First-principles data

Crystal	Symmetry	Case	Theory	Remark	Result	measured
CoCu	C2/m	-	PET-OMat-S (machine-learned potential)	-	lowest optical phonon at the zone centre (negative if imaginary) 122.8 cm⁻¹	-
ordered Ge0.4Si0.6 (001) surface	C2/m	16.0 Å film, hydrogen-capped	GGA-PBEsol	-	distance between the film's outermost nuclei other than H 15.18 Å; shortest distance between two atoms other than H 2.334 Å	-
Bi2Sb2Se3Te3	C2/m	-	r2SCAN+D4	-	volume 31 Å³ per atom	-
Y2ScGaN4 (11-20) surface	R3m	8.2 Å film	GGA-PBEsol	-	mean distance to the nearest neighbour 2.131 Å; distance between the film's outermost nuclei 6.969 Å; shortest distance between two atoms 1.925 Å	-
TiMoN2	P-6m2	-	PET-MAD-S 1.6 (machine-learned potential)	without LO-TO splitting	highest zone-center phonon frequency 651 cm⁻¹	-
SnS2	I41/amd	Al on the Sn site (Al(Sn)), 1 in 8	GGA-PBE	-	calculated widest gap near the Fermi level 1.056 eV; calculated gap between filled and empty levels 0.000 eV	SnS2 (P-3m1): band gap 2.22 eV (single crystal, n-type, grown by chlorine vapor transport)
TaSnS4	-	Bi on the Ta site (Bi(Ta)) in a sheet, 1 in 6	r²SCAN	-	lattice constant a 3.634 Å; lattice constant b 6.461 Å; height between the outermost atoms 3.232 Å; mean distance from the doped site to its 6 nearest neighbours 2.768 Å; change in area per atom 1.810 %	-
MnFeAl2 (110) surface	P4/mmm	6.1 Å film	GGA-PBEsol	-	work function 4.8 eV	-
SnSiC2	P-4m2	-	r²SCAN	-	calculated band gap 1.4 eV	-
InScZnO4	R3m	-	mBJ	-	calculated widest gap near the Fermi level 3.339 eV; calculated gap between filled and empty levels 3.339 eV	-
WMoN2	P63/mmc	(11-20) surface, 7.2 Å film	PET-OMat-S (machine-learned potential)	-	surface energy 2.2 J/m²	-
Rh2O3(II)-type In2O3	-	Ga on the In site (Ga(In)), 6.25% Ga	GGA-PBEsol	-	lattice constant a 7.943 Å; lattice constant b 5.494 Å; lattice constant c 5.586 Å; mean distance from the doped site to its 6 nearest neighbours 2.062 Å; change in volume per atom -1.547 %	-